Computed values

(001) tetragonal Co2Cu2Al surface (space group I4/mmm, No. 139), 14.2 Å thin film / GGA-PBEsol / electronic DOS in a window of about ±0.2 eV centered on the Fermi energy 1.111 states/eV per atom / spin polarization near the Fermi level -67.59 % / highest spin magnetic moment among all atomic sites 0.812 μB
L12 TiPt3 (space group Pm-3m), Pd substituting for Ti, 1 in 8 / r²SCAN (remark: doubtful) / electronic DOS in a window of about ±0.4 eV centered on the Fermi energy 0.540 states/eV per atom
Sn2STe (space group Pmc21), (010) surface, 4.6 Å film / HSE06 / mean nearest-neighbor separation 2.660 Å / film thickness (nucleus to nucleus) 2.575 Å / minimum atomic pair distance r_min 2.536 Å
(001) monoclinic Ta2RuPt surface (space group C2/m, No. 12), 9.7 Å thin film / HISS+SOC / calculated band gap E_g 0.00 eV
Ge3STe2 (space group P1), O substituting for S (site 2 of 2), 1 in 8 / rev-vdW-DF2 / calculated maximum gap around the Fermi energy 0.440 eV / calculated HOMO-LUMO energy gap ΔE_HL 0.440 eV
Ta2SnO6 (space group C2/m), (110) surface, 10.6 Å film / r²SCAN+rVV10 / EA 4.31 eV
triclinic Si6CGe5 (space group P1, No. 1), neutral vacancy on the Si sublattice (V_Si) (site 2 of 3), 36-atom simulation cell / r²SCAN / maximum displacement of a host atom from its unrelaxed position 0.448 Å
hexagonal Sc4P3Te (space group P63/mmc, No. 194), P-site N (N_P) (site 1 of 2), sublattice concentration 1/18 / PET-MAD-S 1.6 (machine-learned potential) / substitution energy E_sub 0.56 eV
scheelite-type zirconium silicate, Si-site As (As_Si), sublattice concentration 1/4 / r²SCAN+D3(BJ)-ATM / calculated maximum gap around the Fermi energy 2.152 eV / calculated HOMO-LUMO energy gap ΔE_HL 0.958 eV; vs experiment: undoped ZrSiO4 (body-centred tetragonal, I41/amd): band gap = 6.5 eV (approximate experimental value)
(010) monoclinic Y6BiSe5 surface (space group C2/m, No. 12), 12.3 Å thin film / HSE06 / electronic DOS in a window of about ±0.2 eV centered on the Fermi energy 0.354 states/eV per atom
(100) monoclinic NbMo2Al8 surface (space group C2/m, No. 12), 9.1 Å thin film / r²SCAN+D3(BJ)-ATM+SOC / electronic DOS in a window of about ±0.2 eV centered on the Fermi energy 0.493 states/eV per atom
(110) tetragonal Ca3SnSe4 surface (space group P4/mmm, No. 123), 8.8 Å thin film / HSE06 / calculated band gap E_g 1.34 eV
trigonal InGaAl4As6 (space group P3m1, No. 156), neutral As-on-Ga antisite defect (As_Ga), pure-element reservoirs, 48-atom supercell / GGA-PBEsol / ΔE_f 1.74 eV
(100) tetragonal BaGaAlTe4 surface (space group P4/nbm, No. 125), 12.6 Å thin film / HSE12 / calculated direct band gap 2.448 eV
rhombohedral TaSi6C7 (space group R3m, No. 160), C-site N (N_C) (site 2 of 7), 4.76% N doping / GFN1-xTB (tight binding) (remark: doubtful: the average over energy may be far from the value at the Fermi level itself, and can even change the other way) / electronic DOS in a window of about ±0.4 eV centered on the Fermi energy 0.188 states/eV per atom
(100) tetragonal TaCo2Ni surface (space group I-4m2, No. 119), 7.2 Å thin film / HSE06 / net magnetic moment μ 0.79 Bohr magnetons per atom
ScBi2InO6 (space group R3), Pb substituting for Bi (site 2 of 2), 1 in 8 / r²SCAN+rVV10 / substitution energy E_sub 1.09 eV
orthorhombic ZrP2O7 (zirconium pyrophosphate) (space group Pnnm, No. 58), (001) surface, 5.4 Å thin film / r²SCAN / surface energy per unit area 1.04 J/m2
Zr8CN2 (space group C2/m), (010) surface, 11.5 Å film / HSE06 (remark: doubtful: it includes the strain energy of another functional's geometry) / surface energy per unit area 2.01 J/m2
tetragonal Ti2MoAl5 (space group P4/mmm, No. 123), neutral Ti-on-Al antisite defect (Ti_Al) (next to 8 Al and 4 Mo), pure-element reservoirs, 32-atom supercell / LDA (remark: doubtful: it includes the strain energy of another functional's geometry) / ΔE_f -0.50 eV
cubic NiAl12 (space group Im-3, No. 204) / GGA-PBEsol / compression modulus 89 GPa
(010) monoclinic BeZnS2 surface (space group Cm, No. 8), 5.4 Å thin film / BEEF-vdW / EA 3.85 eV
trigonal PbRu2O6 (space group P-31m, No. 162), neutral Kr interstitial defect (Kr_i), pure-element reservoirs, 27-atom supercell / OFR2 (remark: doubtful: it includes the strain energy of another functional's geometry) / ΔE_f 4.57 eV
(100) tetragonal Tl2MnSiSe4 surface (space group I-42m, No. 121), 4.0 Å thin film / r²SCAN (remark: not the ground state) / surface energy per unit area 0.25 J/m2